First-principles data

* Al2O3 on the cation-terminated In0.5Ga0.5As(001) surface, O atom (bonded to 1 Al at 1.82 Å, 1 Ga at 1.91 Å and 1 In at 2.25 Å; 0.8 Å into the amorphous Al2O3 from the interface) in a stack: HSE06 ΔSCF (remark: atoms' shifts narrowly missed their lab check; one small model of the interface; the alloy is an ordered stand-in) core-level O 1s binding-energy shift (relative to the mean line inside the amorphous Al2O3) -0.42 eV
* non-crystalline In-Ga oxide of metal composition In:Ga = 3:1, O atom (neighbours Ga at 1.91 Å (which has 5 O), Ga at 1.93 Å (5 O), In at 2.13 Å (5 O); 3.03 Å from the defect) at an O vacancy (charge 0; the missing O was bonded to 1 In and 2 Ga; nearest metals Ga at 2.0 Å, In at 2.0 Å, Ga at 2.7 Å, Ga at 3.2 Å and In at 3.5 Å): HSE06 ΔSCF on r2SCAN geometries (remark: not checked against measurements; a learned potential made the glass) core-level O 1s binding-energy shift (relative to its element's mean in the defect-free film) 0.05 eV
* a-In–Ga–Zn–O with cation ratio In:Ga:Zn = 1:2:1, O atom (neighbours Ga at 1.88 Å (which has 4 O), Zn at 2.03 Å (4 O), Zn at 2.05 Å (4 O); 3.58 Å from the defect) at an O vacancy (charge +2; the missing O was bonded to 1 In and 2 Ga; nearest metals In at 1.8 Å, Ga at 2.1 Å, Ga at 2.9 Å, Zn at 3.2 Å and Ga at 3.3 Å): LAK ΔSCF on r2SCAN geometries (remark: not checked against measurements; a learned potential made the glass; without the cell's charged background, about 0.2 eV higher per unit of positive charge) core-level O 1s binding-energy shift (relative to its element's mean in the defect-free film) 0.56 eV
* a-In–Ga–Zn–O with cation ratio In:Ga:Zn = 1:3:2, hydroxyl's O at interstitial H (charge +1): HSE06 ΔSCF on r2SCAN geometries (remark: a learned potential made the glass; without the cell's charged background, about 0.2 eV higher per unit of positive charge) core-level O 1s binding-energy shift (relative to its element's mean in the defect-free film, mean over 21 sites) 1.52 eV, core-level O 1s binding-energy shift (relative to its element's mean in the defect-free film, lowest of 21 sites) 0.86 eV, core-level O 1s binding-energy shift (relative to its element's mean in the defect-free film, highest of 21 sites) 2.35 eV, core-level O 1s binding-energy shift (relative to its element's mean in the defect-free film, mean over the 4 sites where it's bonded to 1 In and 1 Ga) 1.44 eV, core-level O 1s binding-energy shift (relative to its element's mean in the defect-free film, mean over the 3 sites where it's bonded to 1 In, 1 Ga and 1 Zn) 1.80 eV, core-level O 1s binding-energy shift (relative to its element's mean in the defect-free film, mean over the 3 sites where it's bonded to 1 In and 2 Zn) 1.28 eV
* a-In–Ga–Zn–O with cation ratio In:Ga:Zn = 2:2:1, O atom (neighbours Zn at 1.97 Å (which has 4 O), In at 2.10 Å (5 O), In at 2.15 Å (5 O), In at 2.55 Å (6 O); 3.25 Å from the defect) at interstitial H (charge -1; as H on metal; nearest metals Ga at 1.6 Å, In at 2.7 Å, Zn at 2.8 Å, In at 3.1 Å and Ga at 3.5 Å): HSE06 ΔSCF on r2SCAN geometries (remark: not checked against measurements; a learned potential made the glass; usually not the lowest form at this charge; includes a lasting rearrangement of the glass; without the cell's charged background, about 0.2 eV higher per unit of positive charge) core-level O 1s binding-energy shift (relative to its element's mean in the defect-free film) 0.62 eV
* a-In–Ga–Zn–O with cation ratio In:Ga:Zn = 1:1:2, hydroxyl's O at interstitial H (charge -1; with two electrons trapped on metals): LAK ΔSCF on r2SCAN geometries (remark: a learned potential made the glass; without the cell's charged background, about 0.2 eV higher per unit of positive charge; some sites may ionize in a larger cell; some sites aren't minima in HSE06; most sites include a lasting rearrangement of the glass; most sites are probably less stable than at charge +1) core-level O 1s binding-energy shift (relative to its element's mean in the defect-free film, mean over 21 sites) 1.24 eV, core-level O 1s binding-energy shift (relative to its element's mean in the defect-free film, lowest of 21 sites) 0.45 eV, core-level O 1s binding-energy shift (relative to its element's mean in the defect-free film, highest of 21 sites) 2.00 eV, core-level O 1s binding-energy shift (relative to its element's mean in the defect-free film, mean over the 4 sites where it's bonded to 1 In, 1 Ga and 1 Zn) 1.26 eV, core-level O 1s binding-energy shift (relative to its element's mean in the defect-free film, mean over the 9 sites where it's bonded to 1 In and 2 Zn) 1.15 eV
* a-In–Ga–Zn–O with cation ratio In:Ga:Zn = 1:3:6, O atom (neighbours Ga at 1.76 Å (which has 3 O), In at 2.08 Å (5 O), Zn at 2.11 Å (4 O); 3.23 Å from the defect) at an O vacancy (charge +2; the missing O was bonded to 2 Ga and 2 Zn; nearest metals Zn at 2.4 Å, Ga at 2.4 Å, Zn at 2.5 Å, Ga at 3.0 Å and Zn at 3.1 Å): LAK ΔSCF on r2SCAN geometries (remark: not checked against measurements; a learned potential made the glass; without the cell's charged background, about 0.2 eV higher per unit of positive charge) core-level O 1s binding-energy shift (relative to its element's mean in the defect-free film) 0.33 eV
* monoclinic HfO2(010) between TiN(001) electrodes, O atom (bonded to 1 Ti at 2.02 Å and 2 Hf at 2.02 to 2.09 Å; 2.7 Å from the defect's centre; 2.0 Å into the monoclinic HfO2(010) from the electrode's outer plane) at C on O's site (2.2 Å into the monoclinic HfO2(010) from the electrode's outer plane) in a stack: r2SCAN ΔSCF (remark: atoms' shifts narrowly missed their lab check; one small model of the interface; the stack has a lower, rebuilt form; includes a wider rearrangement of the stack; the shift's zero is unsure by a few tenths of an eV) core-level O 1s binding-energy shift (relative to the mean line 3 to 5.5 Å from the metal in the monoclinic HfO2(010) without the defect) -0.96 eV
* a-SiO2 functionalized with OH at 4.1 groups/nm², O atom (in Cl2HOSi; bonded to H and Si; donating an H bond to O) of the adsorbed product of the step O-SiCl3* + H2O → O-SiCl2(OH)* + HCl (earlier: SiCl4 binds at O-H and loses Cl as HCl), surface coverage 0.69 nm⁻²: r2SCAN ΔSCF on r2SCAN+rVV10 geometries (remark: not checked against measurements; one small patch, and a learned potential made the glass; the surface is metastable, as it has a lower form; the product may have lower forms) core-level O 1s binding-energy shift (relative to O bonded to 2 H in gaseous H2O) -1.59 eV, initial-state part of the O 1s shift (relative to O bonded to 2 H in gaseous H2O) 0.58 eV, final-state (screening) part of the O 1s shift (relative to O bonded to 2 H in gaseous H2O) -2.17 eV
* amorphous InGaZnO4 generated with a cooling rate of 270 K/ps, O atom (neighbours Ga at 1.78 Å (which has 3 O), Ga at 1.90 Å (4 O), In at 2.26 Å (5 O); 2.83 Å from the defect) at an O vacancy (charge +2; the missing O was bonded to 1 In, 1 Ga and 2 Zn; nearest metals In at 2.2 Å, Ga at 2.4 Å, Zn at 2.4 Å, Zn at 2.5 Å and In at 3.6 Å): HSE06 ΔSCF on r2SCAN geometries (remark: not checked against measurements; a learned potential made the glass; without the cell's charged background, about 0.2 eV higher per unit of positive charge) core-level O 1s binding-energy shift (relative to its element's mean in the defect-free film) 1.37 eV
* non-crystalline Ga-Zn oxide of metal composition Ga:Zn = 1:1, O atom (neighbours Ga at 1.90 Å (which has 4 O), Zn at 1.97 Å (3 O), Zn at 2.05 Å (4 O), Zn at 2.13 Å (4 O); 3.48 Å from the defect) at interstitial H (charge -1; as H on metal; nearest metals Zn at 1.7 Å, Zn at 1.9 Å, Zn at 2.3 Å, Zn at 2.8 Å and Zn at 3.0 Å): r2SCAN ΔSCF (remark: not checked against measurements; a learned potential made the glass; usually not the lowest form at this charge; includes a lasting rearrangement of the glass; without the cell's charged background, about 0.2 eV higher per unit of positive charge) core-level O 1s binding-energy shift (relative to its element's mean in the defect-free film) 0.26 eV
* β-phase Ga2O3(010) with an amorphous SiO2 overlayer, O atom (bonded to 2 Si at 1.60 Å with an angle of 128°; 6.1 Å into the amorphous SiO2 from the interface) in a stack: r2SCAN ΔSCF on HSE06 geometries (remark: atoms' shifts narrowly missed their lab check; one small model of the interface; includes this model's interface dipole) core-level O 1s binding-energy shift (relative to the mean line inside the β-Ga2O3) 1.21 eV
* (-111)-oriented monoclinic HfO2 with a hydroxylated surface holding 2.3 terminal OH, 2.3 bridged OH and 2.3 H2O per square nanometre, O atom (in CHO2; bonded to C; accepting 3 H bonds from O) of reacted HCOOH (split into CHO2 (on Hf) and H (on O)), surface coverage 0.76 nm⁻²: PBEsol ΔSCF on r2SCAN+rVV10 geometries (remark: not checked against measurements; other products may be lower) core-level O 1s binding-energy shift (relative to O bonded to C in gaseous HCOOH) -1.98 eV
* clean NiSi(010) slab (Miller indices referred to the Pnma cell with b shortest), O atom (in OH; bonded to H, and to Si of the surface) of reacted CF3COOH (split into OH (on Si) and C2F3O (on Ni and Si)), surface coverage 0.89 nm⁻²: PBEsol ΔSCF on r2SCAN+rVV10 geometries (remark: not checked against measurements; the thin slab distorts; the surface is metastable, as it has a lower form; other products may be lower) core-level O 1s binding-energy shift (relative to O bonded to H and C in gaseous CF3COOH, after adding the adsorbate-free surface's work function) -5.27 eV
* amorphous Al2O3 on monolayer MoS2, O atom (bonded to 1 S at 1.53 Å and 1 Al at 1.87 Å with an angle of 149°; 0.0 Å from the defect's centre; 0.2 Å into the amorphous Al2O3 from the interface) at an O dangling bond (backed by one Al) (charge +1; 0.2 Å into the amorphous Al2O3 from the interface) in a stack: PBEsol ΔSCF on HSE06+D3(BJ) geometries (remark: atoms' shifts narrowly missed their lab check; one small model of the interface; atoms move off their sites) core-level O 1s binding-energy shift (relative to the same atom without the defect) 0.81 eV, initial-state part of the O 1s shift (relative to the same atom without the defect) 2.09 eV, final-state (screening) part of the O 1s shift (relative to the same atom without the defect) -1.28 eV
* a-In–Ga–Zn–O with cation ratio In:Ga:Zn = 1:1:4, O atom (neighbours Ga at 1.87 Å (which has 4 O), Zn at 2.02 Å (4 O), Zn at 2.08 Å (4 O), Zn at 2.31 Å (4 O); 2.75 Å from the defect) at an O vacancy holding one H (charge +1; as H on metal; the missing O was bonded to 2 Ga and 1 Zn; nearest metals Zn at 1.9 Å, Ga at 1.9 Å, Ga at 1.9 Å, Ga at 3.2 Å and Ga at 3.4 Å): r2SCAN ΔSCF (remark: not checked against measurements; a learned potential made the glass; without the cell's charged background, about 0.2 eV higher per unit of positive charge) core-level O 1s binding-energy shift (relative to its element's mean in the defect-free film) 0.26 eV
* wurtzite BeO, hydrogen–vacancy complex (H_i–v_O), charge -1, atom: O with 4 Be at 1.58 to 1.70 Å, 2.0 Å from the defect: HSE06 ΔSCF on r2SCAN geometries (remark: such values missed their lab check) core-level O 1s binding-energy shift (relative to the perfect crystal) -1.15 eV
* bare (110)-oriented molybdenum surface, O atom (bonded to C; one of 3 alike) of intact adsorbed Mo(CO)6, surface coverage 0.89 nm⁻²: RPBE ΔSCF on r2SCAN+rVV10 geometries (remark: not checked against measurements; partly dissociated, with a bond stretched by over 18%; a charge-transfer final state, so the main line may lie higher) core-level O 1s binding-energy shift (relative to O bonded to C in gaseous hexacarbonylmolybdenum, after adding the adsorbate-free surface's work function) -2.55 eV
* non-crystalline In-Ga oxide of metal composition In:Ga = 1:1, O atom (neighbours Ga at 1.82 Å (which has 4 O), Ga at 1.90 Å (4 O), In at 2.25 Å (5 O), In at 2.56 Å (7 O); 2.57 Å from the defect) at an O vacancy (charge +2; the missing O was bonded to 2 In and 1 Ga; nearest metals Ga at 2.5 Å, In at 2.5 Å, In at 2.6 Å, Ga at 2.7 Å and In at 3.4 Å): r2SCAN ΔSCF (remark: not checked against measurements; a learned potential made the glass; without the cell's charged background, about 0.2 eV higher per unit of positive charge) core-level O 1s binding-energy shift (relative to its element's mean in the defect-free film) 0.93 eV
* non-crystalline In-Zn oxide of metal composition In:Zn = 1:1, O atom (of a hydroxyl; neighbours Zn at 1.97 Å (which has 4 O), Zn at 2.06 Å (4 O), Zn at 2.46 Å (5 O); H at 1.024 Å; 1.02 Å from the defect) at interstitial H (charge +1; as a hydroxyl; nearest metals Zn at 2.2 Å, Zn at 2.3 Å, In at 2.4 Å, Zn at 2.8 Å and In at 2.9 Å): r2SCAN ΔSCF (remark: a learned potential made the glass; without the cell's charged background, about 0.2 eV higher per unit of positive charge) core-level O 1s binding-energy shift (relative to its element's mean in the defect-free film) 0.65 eV
* amorphous HfO2 on amorphous Al2O3, O atom (bonded to 3 Al at 1.73 to 1.89 Å; 1.8 Å from the defect's centre; 3.1 Å into the amorphous Al2O3 from the interface) at an O vacancy (charge +2; 1.9 Å into the amorphous Al2O3 from the interface) in a stack: PBEsol ΔSCF on HSE06 geometries (remark: atoms' shifts narrowly missed their lab check; one small model of the interface; includes a wider rearrangement of the stack; the band offset between the layers probably has the wrong sign) core-level O 1s binding-energy shift (relative to the mean line inside the amorphous HfO2 without the defect) 1.37 eV, initial-state part of the O 1s shift (relative to the mean line inside the amorphous HfO2 without the defect) 0.38 eV, final-state (screening) part of the O 1s shift (relative to the mean line inside the amorphous HfO2 without the defect) 0.99 eV
* amorphous Ga2O3, O atom (neighbours Ga at 1.90 Å (which has 5 O), Ga at 1.97 Å (3 O), Ga at 2.17 Å (5 O); 3.02 Å from the defect) at interstitial H (charge -1; as H on metal; nearest metals Ga at 1.5 Å, Ga at 2.3 Å, Ga at 3.0 Å, Ga at 3.4 Å and Ga at 3.5 Å): LAK ΔSCF on r2SCAN geometries (remark: not checked against measurements; a learned potential made the glass; usually not the lowest form at this charge; includes a lasting rearrangement of the glass; without the cell's charged background, about 0.2 eV higher per unit of positive charge) core-level O 1s binding-energy shift (relative to its element's mean in the defect-free film) -0.32 eV
* amorphous Al2O3 sandwiched between two Ru(0001) electrodes, O atom (bonded to 2 Al at 1.76 to 1.79 Å and 1 Ru at 2.12 Å; 2.2 Å into the amorphous Al2O3 from the electrode's outer plane) in a stack: r2SCAN ΔSCF (remark: atoms' shifts narrowly missed their lab check; one small model of the interface; the stack has a lower, rebuilt form; the shift's zero is unsure by a few tenths of an eV) core-level O 1s binding-energy shift (relative to the mean line 3 to 5.5 Å from the metal in the amorphous Al2O3) -1.26 eV
* a-In–Ga–Zn–O with cation ratio In:Ga:Zn = 4:1:1, O atom (of a hydroxyl; neighbours Ga at 1.96 Å (which has 4 O), In at 2.28 Å (5 O), In at 2.35 Å (5 O); H at 0.972 Å; 0.97 Å from the defect) at interstitial H (charge +1; as a hydroxyl; nearest metals Ga at 2.4 Å, In at 2.7 Å, In at 2.7 Å, Ga at 2.9 Å and Ga at 3.1 Å): r2SCAN ΔSCF (remark: a learned potential made the glass; without the cell's charged background, about 0.2 eV higher per unit of positive charge) core-level O 1s binding-energy shift (relative to its element's mean in the defect-free film) 2.37 eV
* a-In–Ga–Zn–O with cation ratio In:Ga:Zn = 5:1:3, O atom (neighbours Zn at 2.00 Å (which has 4 O), In at 2.17 Å (6 O), In at 2.17 Å (5 O), In at 2.20 Å (5 O); 2.75 Å from the defect) at an O vacancy (charge +2; the missing O was bonded to 3 In and 1 Zn; nearest metals In at 2.3 Å, In at 2.3 Å, Zn at 2.6 Å, In at 2.6 Å and In at 3.7 Å): HSE06 ΔSCF on r2SCAN geometries (remark: not checked against measurements; a learned potential made the glass; without the cell's charged background, about 0.2 eV higher per unit of positive charge) core-level O 1s binding-energy shift (relative to its element's mean in the defect-free film) 0.12 eV
* bixbyite In2O3, vacancy–hafnium complex (v_In–Hf_In), charge -2, on the In site with 6 O at 2.18 Å and the In site with 6 O at 2.13 to 2.23 Å, atom: O with 1 Hf at 2.05 Å and 2 In at 2.07 to 2.11 Å, 2.1 Å from the defect: PBEsol ΔSCF on r2SCAN geometries (remark: such values missed their lab check) core-level O 1s binding-energy shift (relative to the perfect crystal) -1.00 eV
* non-crystalline In-Ga oxide of metal composition In:Ga = 2:1, O atom (neighbours Ga at 1.89 Å (which has 4 O), Ga at 1.93 Å (4 O), In at 2.17 Å (5 O), In at 2.56 Å (5 O); 1.69 Å from the defect) at an O vacancy (charge +2; the missing O was bonded to 3 In and 1 Ga; nearest metals In at 2.1 Å, Ga at 2.1 Å, In at 2.4 Å, In at 2.7 Å and Ga at 3.1 Å): HSE06 ΔSCF on r2SCAN geometries (remark: not checked against measurements; a learned potential made the glass; without the cell's charged background, about 0.2 eV higher per unit of positive charge) core-level O 1s binding-energy shift (relative to its element's mean in the defect-free film) 1.31 eV
* SiO2 film on (11-20)-oriented 4H-SiC, O atom (bonded to 2 Si at 1.62 to 1.63 Å with an angle of 139°; 3.2 Å from the defect's centre; 3.5 Å into the amorphous SiO2 from the interface) at interstitial C (charge -1; spin moment 1 μB; 4.5 Å into the amorphous SiO2 from the interface) in a stack: r2SCAN ΔSCF on HSE06 geometries (remark: atoms' shifts narrowly missed their lab check; one small model of the interface; the mean of any spin-split line) core-level O 1s binding-energy shift (relative to the mean line inside the amorphous SiO2 without the defect) -0.24 eV
* Hf1 O4 Zr1 in #7, nitrogen incorporated on the oxygen sublattice, polar orthorhombic phase, Hf and Zr in alternate (001) planes, charge +3, on the O site with 2 Zr at 2.04 to 2.16 Å and 1 Hf at 2.13 Å, atom: O with 1 N at 1.45 Å, 2 Hf at 2.13 to 2.22 Å and 1 Zr at 2.58 Å, 1.4 Å from the defect: r2SCAN ΔSCF (remark: such values missed their lab check) core-level O 1s binding-energy shift (relative to the same site in the perfect crystal) 2.92 eV, core-level O 1s binding-energy shift (relative to the mean over O's sites in the perfect crystal) 2.70 eV, initial-state part of the O 1s shift (relative to the same site in the perfect crystal) 2.77 eV, final-state (screening) part of the O 1s shift (relative to the same site in the perfect crystal) 0.15 eV
* non-crystalline Ga-Zn oxide of metal composition Ga:Zn = 5:1, O atom (of a hydroxyl; neighbours Ga at 1.89 Å (which has 5 O), Ga at 1.90 Å (5 O); H at 1.004 Å; 1.0 Å from the defect) at interstitial H (charge +1; as a hydroxyl; nearest metals Zn at 2.4 Å, Ga at 2.6 Å, Ga at 2.6 Å, Zn at 2.8 Å and Zn at 2.8 Å): HSE06 ΔSCF on r2SCAN geometries (remark: a learned potential made the glass; without the cell's charged background, about 0.2 eV higher per unit of positive charge) core-level O 1s binding-energy shift (relative to its element's mean in the defect-free film) 0.75 eV
* HfO2/GaAs(110), O atom (bonded to 2 Hf at 1.93 to 1.94 Å with an angle of 144°; 2.6 Å into the amorphous HfO2 from the interface) in a stack: HSE06 ΔSCF (remark: atoms' shifts narrowly missed their lab check; one small model of the interface) core-level O 1s binding-energy shift (relative to the mean line inside the amorphous HfO2) -0.84 eV
* amorphous SiO2 on amorphous InGaZnO4 (model 2), O atom (bonded to 1 Si at 1.65 Å and 2 In at 2.14 to 2.17 Å; 0.4 Å into the amorphous SiO2 from the interface) in a stack: PBEsol ΔSCF on HSE06 geometries (remark: atoms' shifts narrowly missed their lab check; one small model of the interface; includes this model's interface dipole) core-level O 1s binding-energy shift (relative to the mean line inside the amorphous InGaZnO4) 1.44 eV, initial-state part of the O 1s shift (relative to the mean line inside the amorphous InGaZnO4) 0.73 eV, final-state (screening) part of the O 1s shift (relative to the mean line inside the amorphous InGaZnO4) 0.71 eV